Calculated properties

Compound & Space group & Case & Theory & Remark & Result & experimental value \\
\hline
3R-NbS2 & R3m & - & r²SCAN+rVV10 & - & density of states within about 0.2 eV of the Fermi energy 0.922 states/eV per atom; Fermi-surface average of vF 2.177 10⁵ m/s & - \\
alpha-HAlO2 & - & - & HSE06@PBE & - & computed band gap Eg 7.85 eV & - \\
α-GeTe & R3m & (11-20) surface, 8.4 Å film & HSE06@PBE & - & computed direct band gap 1.262 eV & - \\
Ge4S2SeTe & Pm & Bi substituting for Te, 1 in 4 & r²SCAN+rVV10 & - & computed maximum gap around the Fermi energy 0.348 eV; computed E_LUMO − E_HOMO 0.000 eV & - \\
sulvanite-type Cu3TaS4 & P-43m & Zn substituting for Cu, 8.33% Zn & PBEsol & - & unit-cell parameter a 5.452 Å; mean dopant-site bond length (CN = 4) 2.394 Å; ΔV/V (per-atom volumes) 0.216 % & - \\
Ta5Ge3 & Fmmm & neutral tantalum vacancy defect (v_Ta) (11-fold site), 32-atom supercell, Ta-rich conditions & PET-OMAD-S (machine-learned potential) & - & formation enthalpy 2.18 eV & - \\
ordered Zr0.5Ti0.5N & R-3m & neutral titanium vacancy defect (v_Ti), periodic cell with 28 atoms & r2SCAN & - & average outward displacement of the defect's nearest neighbors 0.119 Å; maximum displacement of a host atom from its unrelaxed position 0.127 Å & - \\
ordered Al0.125Ga0.875Te0.25Se0.25S0.5 & - & two-dimensional (2D) nanosheet & PBE & doubtful & E_vac − E_VBM 5.44 eV & - \\
ordered W0.5Mo0.5Pt & Pmm2 & manganese at the molybdenum position (Mn_Mo), site fraction 1/8 & r2SCAN & - & substitutional energy -0.16 eV & - \\
tetrataenite (FeNi) & - & - & PBEsol & - & density of states within about 0.4 eV of the Fermi energy 0.797 states/eV per atom; spin polarisation in the vicinity of the Fermi level -26.38 %; highest spin moment of any atom 2.554 μB & Fe0.5Ni0.5 (alloy, Fm-3m): ordered moment = 2.54 μB (single crystal, for Fe, 300 K, disordered, neutron scattering) \\
La2SnS5 & Pbam & (100) surface, 7.9 Å film & PET-OMAD-S (machine-learned potential) & - & E_surf 0.19 J m-2 & - \\
InAs & Pa-3 & (001) surface, 7.5 Å film & HSE03 & doubtful: the cells may differ in a second way, such as a distortion that only some of them made, so their differences needn't come from the stated change & E_vac − E_VBM 5.41 eV & InAs (F-43m): ionisation energy = 5.31 eV (photothreshold) \\